DFT results

C2HfN3Ti4 [No. 160], S_C center (next to 6 Ti), 1/8 substitution
functional: GGA-PBEsol
average DOS within approximately ±0.4 eV of the Fermi level: 0.335 states/eV per atom

rock salt InP
functional: WC
average DOS within approximately ±0.4 eV of the Fermi level: 0.482 states/eV per atom

Al4GePt3Sr2 [No. 115]
functional: HSE
average DOS within approximately ±0.4 eV of the Fermi level: 0.404 states/eV per atom

Ir4Mg2Si4Sr [No. 121], V_Ir× center, 33-atom simulation cell
functional: HSE
average DOS within approximately ±0.4 eV of the Fermi level: 0.276 states/eV per atom

MnTa5 [No. 65]
functional: LDA
average DOS within approximately ±0.4 eV of the Fermi level: 1.007 states/eV per atom

S7SeSn3Ta [No. 156], Se_S× center (site 7 of 7), 36-atom simulation cell
functional: r²SCAN+D3(BJ)
average DOS within approximately ±0.4 eV of the Fermi level: 0.186 states/eV per atom

Ta2WS5Se [Cm]
functional: HSE06+D3(BJ)
average DOS within approximately ±0.4 eV of the Fermi level: 0.419 states/eV per atom

AlGa6La [No. 123], Sn_Ga center (next to 2 Al and 3 Ga), 1/24 substitution
functional: WC
average DOS within approximately ±0.4 eV of the Fermi level: 0.352 states/eV per atom

Ag4Al3Cu [No. 10], V_Ag× center (next to 4 Ag, 4 Al and 4 Cu), 32-atom simulation cell
functional: LDA
average DOS within approximately ±0.4 eV of the Fermi level: 0.270 states/eV per atom

Co3Ge4NiPd4 [No. 121]
functional: r²SCAN
average DOS within approximately ±0.4 eV of the Fermi level: 0.560 states/eV per atom
spin polarization near the Fermi level: -54.84 %
maximum atom-resolved spin moment: 1.268 μ_B
mixing energy relative to PdNiGe and PdCoGe in the P4/nmm structure: 2.539 meV per atom

As2GaIn3N2 [No. 35], As_N× center, 32-atom simulation cell
functional: HSE
average DOS within approximately ±0.4 eV of the Fermi level: 0.088 states/eV per atom

MoPdPt6 [No. 123], Au_Pt center (next to 4 Pd and 8 Pt), 1/24 substitution
functional: r²SCAN
average DOS within approximately ±0.4 eV of the Fermi level: 0.928 states/eV per atom

Ni2TaTe3, freestanding sheet
functional: v2-sregTM
average DOS within approximately ±0.4 eV of the Fermi level: 0.530 states/eV per atom

Ca2Cu3Ge [P63/mmc]
functional: HISS
average DOS within approximately ±0.4 eV of the Fermi level: 0.327 states/eV per atom

B1 NZr, Li_Zr center, dopant: Li, 3.7%
functional: mBEEF
average DOS within approximately ±0.4 eV of the Fermi level: 0.279 states/eV per atom

Pd4ScSn2Y [No. 166], In_Sn center, 1/8 substitution
functional: r²SCAN+SOC
average DOS within approximately ±0.4 eV of the Fermi level: 0.468 states/eV per atom